Simulation summary

- WC-type VN (P-6m2), (11-20) surface, 5.4 Å film: GGA-PBEsol electronic DOS in a window of about ±0.2 eV centered on the Fermi energy 0.762 states/eV per atom
- Au3AgIn (P3m1), (11-20) surface, 6.9 Å film: GGA-PBE (remark: doubtful: the k-mesh, or the interpolation on it, may be too coarse) electronic DOS in a window of about ±0.2 eV centered on the Fermi energy 0.403 states/eV per atom
- (001)-oriented Ta₂NbSi₆ surface (C222), 6.6 Å film: r²SCAN electronic DOS in a window of about ±0.2 eV centered on the Fermi energy 0.800 states/eV per atom
- (100)-oriented MnP-type nickel germanide surface, 5.4 Å film: GGA-PBEsol electronic DOS in a window of about ±0.2 eV centered on the Fermi energy 0.683 states/eV per atom
- Ag (elemental silver), (111) surface plane, 7.0 Å film: GGA-PBEsol electronic DOS in a window of about ±0.2 eV centered on the Fermi energy 0.301 states/eV per atom
- (100)-oriented HfNi₂GaAs surface (I4mm), 5.7 Å film: GGA-PBEsol electronic DOS in a window of about ±0.2 eV centered on the Fermi energy 0.608 states/eV per atom
- (111)-oriented LaIn₃ surface (Pm3̄m), 10.9 Å film: GGA-PBE electronic DOS in a window of about ±0.2 eV centered on the Fermi energy 0.543 states/eV per atom
- (101)-oriented Th₂Cu surface (I4/mcm), 11.1 Å film: r²SCAN electronic DOS in a window of about ±0.2 eV centered on the Fermi energy 1.138 states/eV per atom
- ScHf5 (P-62m), (10-10) surface, 14.3 Å film: GGA-PBEsol electronic DOS in a window of about ±0.2 eV centered on the Fermi energy 0.820 states/eV per atom
- SrCu2O3 (Pmmn), (100) surface, 4.0 Å film: GGA-PBEsol electronic DOS in a window of about ±0.2 eV centered on the Fermi energy 0.563 states/eV per atom
- (110)-oriented LiAg₂Cd surface (Fm3̄m), 11.7 Å film: GGA-PBE (remark: doubtful) electronic DOS in a window of about ±0.2 eV centered on the Fermi energy 0.340 states/eV per atom
- (0001)-oriented delta-Al₃Ni₂ surface (P3̄m1), 9.7 Å film: GGA-PBEsol electronic DOS in a window of about ±0.2 eV centered on the Fermi energy 0.256 states/eV per atom
- (101̄0)-oriented MoGe surface (P6/mmm), 10.9 Å film: GGA-PBEsol electronic DOS in a window of about ±0.2 eV centered on the Fermi energy 0.594 states/eV per atom
- (010)-oriented ScZrGa₂Ge₂ surface (Amm2), 3.9 Å film: DFT-LDA (remark: doubtful) electronic DOS in a window of about ±0.2 eV centered on the Fermi energy 0.603 states/eV per atom
- WMoN2 (Imm2), (100) surface, 4.3 Å film: r²SCAN electronic DOS in a window of about ±0.2 eV centered on the Fermi energy 0.657 states/eV per atom
- B2 TiCo (Pm-3m), (110) surface, 6.3 Å film: vdW-DF electronic DOS in a window of about ±0.2 eV centered on the Fermi energy 0.752 states/eV per atom, spin polarization near the Fermi level -0.37 %, largest on-site spin moment 0.199 μ_B
- AuCuSb2, (10-10) film, about 11 Å thick: GGA-PBE (remark: doubtful) electronic DOS in a window of about ±0.2 eV centered on the Fermi energy 0.313 states/eV per atom
- In₂AlP₃ (P3̄m1): GGA-PBEsol electronic DOS in a window of about ±0.2 eV centered on the Fermi energy 0.480 states/eV per atom
- WGeSi (I4mm), (100) surface, 8.1 Å film: GGA-PBEsol electronic DOS in a window of about ±0.2 eV centered on the Fermi energy 0.546 states/eV per atom
- (112̄0)-oriented CoNiSi₄ surface (R3̄m), 7.5 Å film: GGA-PBE electronic DOS in a window of about ±0.2 eV centered on the Fermi energy 0.431 states/eV per atom
- β-manganese monoboride: DFT-LDA electronic DOS in a window of about ±0.2 eV centered on the Fermi energy 0.396 states/eV per atom, spin polarization near the Fermi level 19.84 %, largest on-site spin moment 2.046 μ_B
- NiSb2 (Pnnm), (010) surface, 6.4 Å film: GGA-PBEsol electronic DOS in a window of about ±0.2 eV centered on the Fermi energy 0.908 states/eV per atom
- Fe₂AsI (P4mm), freestanding sheet, 2 layers: PBE+D3(BJ) electronic DOS in a window of about ±0.2 eV centered on the Fermi energy 0.598 states/eV per atom, spin polarization near the Fermi level 6.60 %, largest on-site spin moment 2.418 μ_B
- (001)-oriented rock-salt hafnium mononitride surface, 6.7 Å film: GGA-PBEsol electronic DOS in a window of about ±0.2 eV centered on the Fermi energy 0.325 states/eV per atom